Zr₉CsSe₁₂ [P-62m] by r²SCAN -> computed band gap 0.00 eV
K7Ga9S16 [P1] by r2SCAN+rVV10 -> E_form -1.16 eV per atom
OsCo₂Ge₄Te₂(100) slab [P2₁/c], slab: large by BEEF-vdW, on RPBE's structures -> ΔE_ads of H* (DFT, BEEF-vdW) 0.01 eV, BEEF-vdW adsorption energy difference (H minus S) 0.46 eV
Tm6ZnSb2 [P-62m] by PBEsol (remark: 4f moments left out; the magnetic order is undecided) -> net magnetic moment μ 0.19 Bohr magnetons per atom
Pd4Sb [R-3m], (10-11) surface by r²SCAN -> γ_surf 1.26 J/m²
TaAlN₂ [P6₃/mmc] by r²SCAN -> volume 9.4 Å³ per atom
Zn₃PCl₂F [Pm] by HSE06 -> computed min. direct gap 2.12 eV
Li2SrS2 [P-3m1] by r2SCAN+rVV10 -> E_form -1.88 eV per atom
inverse Heusler CoMn₂Si by r²SCAN -> largest local moment 3.09 μB, μ0M 0.78 T, magnitude of the spin polarization at the Fermi level 100 %
Sn₇Ti₈TlF₄₈ [P4/mmm] by HSE06 -> computed band gap 2.13 eV
CuSn₂As₃O₁₂ [Cc] by r²SCAN -> volume 14.6 Å³ per atom
VScO₄ [P2/c] by r2SCAN (on a learned potential's structures, which DFT didn't relax again where its forces were small, with any size correction from that potential's own relaxations) -> diffusion barrier of interstitial hydrogen along the most favourable path 0.4 eV
OsCa₁₅O₁₆ [Cmcm] by r²SCAN -> modulus of rigidity (G) 80 GPa, E 198 GPa
Sc₃YO₆ [Ia-3] by HSE06 -> computed band gap 5.43 eV
HfO2 [P-3m1] by HSE06 -> computed band gap 6.13 eV [observed: HfO2 (amorphous): band gap = 5.7 eV (electron energy loss spectroscopy)]
double perovskite TaAlCa₂O₆(001) slab by r²SCAN -> γ_surf 1.47 J/m²
PdMgTeO₆ [P321] by r²SCAN -> volume 10.9 Å³ per atom
Be₂Zn₂CdS₅ [P1] by r2SCAN+rVV10 -> volume 18.1 Å³ per atom
Ca2NBr [R-3m], (0001) surface by r²SCAN (remark: may be polar) -> γ_surf 1.43 J/m²
Ga₂SiO₅(010) slab [Pnma] by r²SCAN -> ionization potential 8.19 eV
NaKSbAsF₁₀ [P1] by r2SCAN+rVV10 -> E_form -2.66 eV per atom
Sc₂BiSbO₈ [P2] by r2SCAN+rVV10 -> E_form -2.41 eV per atom
Zn₄CuLa [P-6m2] by r²SCAN -> net magnetic moment μ 0.00 Bohr magnetons per atom
BCN [Cc] by r²SCAN -> bulk modulus 134 GPa
N₈O₁₆ClF₄₈P₇ [Cmmm] by HSE06+D3 -> computed band gap 3.67 eV
MnBi₂S₄(10-2) slab [C2/m] by r2SCAN+rVV10 -> γ_surf 0.55 J/m²
Ag2HgTiO4 [P2/c] by HSE06 -> computed band gap 2.25 eV
GeNb₃S₆ [P6₃/mcm] by r2SCAN+rVV10 -> Wulff-shape surface energy Σγ_hkl A_hkl/ΣA_hkl 0.59 J/m², fraction of the Wulff shape covered by the predominant {hkl} family 66 %, flatness of the equilibrium crystal shape 4.4, degree of elongation of the equilibrium particle shape 1, formation energy of a 5 nm nanoparticle -1.011 eV per atom
Pd₅Sb₃ [C2/c] by r²SCAN -> E_form -0.38 eV per atom
WBeO₄(10-12) slab [P6₄22] by r²SCAN -> γ_surf 0.53 J/m²
ZnS₂H₂ [Fdd2] by HSE06 -> E_form -0.49 eV per atom
ZnLa₂O₂Te₂ [P4₂/nmc], neutral Zn vacancy (V_Zn) by r²SCAN -> total magnetic moment change ΔM upon vacancy formation 0.00 μB